DFT results

Compound	Space group	Case	Theory	Remark	Result
Cs2InCrBr6	Fm-3m, #225	-	LDA	not the ground state	hole conductivity effective mass (directional harmonic mean) 0.352 mₑ; highest spin magnetic moment among all atomic sites 2.741 μ_B
ScO2	C2/m	+1.2% biaxial strain in the (001) plane	BLYP	-	hole conductivity effective mass (directional harmonic mean) 1.740 mₑ
C6H6S6	P21/c	at 1.5 GPa	r²SCAN+D3(BJ)	-	hole conductivity effective mass (directional harmonic mean) 4.416 mₑ
chalcopyrite AgGaSe2	-	shear strain of +2.25% between the [110] and [001] directions	LDA	doubtful: the gap is so narrow that the bands may be inverted	hole conductivity effective mass (directional harmonic mean) 0.092 mₑ
C3H3BrN2O3	P21/m, #11	(100) plane strained biaxially by +1%	r²SCAN+D3(BJ)	doubtful	hole conductivity effective mass (directional harmonic mean) 2.840 mₑ
ordered Al2Te1.5Se1.5	Cm, #8	-	GGA-PBEsol	-	hole conductivity effective mass (directional harmonic mean) 0.490 mₑ
Sr2UZnO6	Fm-3m, #225	-	HSE	doubtful	hole conductivity effective mass (directional harmonic mean) 1.240 mₑ
ordered In0.1Ga0.1Al0.8As0.4P0.6	Pm, #6	(001) plane strained biaxially by +1.5%	TASK	-	hole conductivity effective mass (directional harmonic mean) 0.332 mₑ
LiCdSeH	R-3m, #166	with the lattice vectors of LiZnSeH	PBEsol+D3(BJ)	doubtful: it relaxed to a cell whose proportions differ from the given one's by over 8%	hole conductivity effective mass (directional harmonic mean) 0.425 mₑ
MgBeCd4Se6	P3m1, #156	-	SCAN+rVV10	-	hole conductivity effective mass (directional harmonic mean) 0.331 mₑ
C14H4S12	P-1, #2	+1% axial strain in the [010] direction	r²SCAN+D3(BJ)	-	hole conductivity effective mass (directional harmonic mean) 1.853 mₑ; total energy per atom referenced to zero strain 0.105 meV atom⁻¹; uniaxial stress (+ tensile, − compressive) 0.178 GPa
C6H14N4O4Se2	P-1, #2	-	HSE06+D3(BJ)	doubtful	hole conductivity effective mass (directional harmonic mean) 1.933 mₑ